DFT results

r2SCAN-D4//PBE0-D3(BJ) run on gas-phase reaction MoCl(NH2)4 → MoCl(NH2)3 + NH2 (remark: not checked against measurements; a ground state's spin is unsure) finished: bond dissociation enthalpy at 298 K = 268.4 kJ/mol
r2SCAN-D4//PBE0-D3(BJ) run on gas-phase reaction GaCl2(OAc) → GaCl2 + OAc (remark: not checked against measurements) finished: bond dissociation enthalpy at 298 K = 408.7 kJ/mol
r2SCAN-D4//PBE0-D3(BJ) run on gas-phase reaction GaCl3(NH3) → GaCl3 + NH3 (remark: this method missed its lab check) finished: bond dissociation enthalpy at 298 K = 129.2 kJ/mol
PBE0-D3(BJ) run on gas-phase reaction Ni(CO)3(CNMe) → Ni(CO)2(CNMe) + CO, CNMe: methyl isocyanide (remark: this method missed its lab check) finished: bond dissociation enthalpy at 298 K = 111.0 kJ/mol, reaction entropy at 298 K and 1 bar = 159 J/(mol K)
ωB97M-V//PBE0-D3(BJ) run on gas-phase reaction RhCp(CO)(CNMe) → RhCp(CNMe) + CO, CNMe: methyl isocyanide (remark: not checked against measurements; a ground state's spin is unsure) finished: bond dissociation enthalpy at 298 K = 219.0 kJ/mol, Gibbs energy of reaction at 298 K and 1 bar = 171 kJ/mol, Gibbs energy of reaction at 500 K and 1 bar = 138 kJ/mol, Gibbs energy of reaction at 700 K and 1 bar = 104 kJ/mol
ωB97M(2)//PBE0-D3(BJ) run on the gas-phase reaction CrO2Cl2 → CrOCl2 + O (remark: not checked against measurements; far from the other functionals) finished: bond dissociation enthalpy at 298 K = 504.9 kJ/mol
PBE0-D3(BJ) run on gas-phase reaction ZrH(OMe)3 → Zr(OMe)3 + H (remark: not checked against measurements) finished: bond dissociation enthalpy at 298 K = 298.1 kJ/mol, reaction entropy at 298 K and 1 bar = 127 J/(mol K)
ωB97M-V//PBE0-D3(BJ) run on gas-phase reaction GaCl3(thf) → GaCl3 + THF, thf: tetrahydrofuran (remark: this method missed its lab check) finished: bond dissociation enthalpy at 298 K = 117.7 kJ/mol, Gibbs energy of reaction at 298 K and 1 bar = 70 kJ/mol, Gibbs energy of reaction at 500 K and 1 bar = 36 kJ/mol, Gibbs energy of reaction at 700 K and 1 bar = 3 kJ/mol
CCSD(T)//PBE0-D3(BJ) run on the gas-phase reaction SeMe(NH2) → SeMe + NH2 (remark: not checked against measurements) finished: bond dissociation enthalpy at 298 K = 237.2 kJ/mol
CCSD(T)//PBE0-D3(BJ) run on gas-phase reaction RhCl3 → RhCl2 + Cl (remark: not checked against measurements; a ground state's spin is unsure; the program warned about an electronic state) finished: bond dissociation enthalpy at 298 K = 244.5 kJ/mol
PBE0-D3(BJ) run on gas-phase reaction Zr(MeCp)2Me(OMe) → Zr(MeCp)2(OMe) + Me (remark: not checked against measurements) finished: bond dissociation enthalpy at 298 K = 239.4 kJ/mol, reaction entropy at 298 K and 1 bar = 168 J/(mol K)
r2SCAN-D4//PBE0-D3(BJ) run on the gas-phase reaction W(NtBu)2(OiPr)2 → W(NtBu)2(OiPr) + OiPr (remark: not checked against measurements) finished: bond dissociation enthalpy at 298 K = 420.5 kJ/mol